Within r²SCAN on HSE06 geometries, cobalt substituting for silicon (CoSi) in zinc-blende SiGe (F-43m) (an ordered alloy, charge -2, spin 3/2, about Td symmetry, nucleus: Co with 4 Ge at 2.36 Å, part of the defect and with the most spin) (remark: not checked against measurements) is found to have a cobalt-59 electric quadrupole coupling constant eQV_zz/h of 0.00 MHz.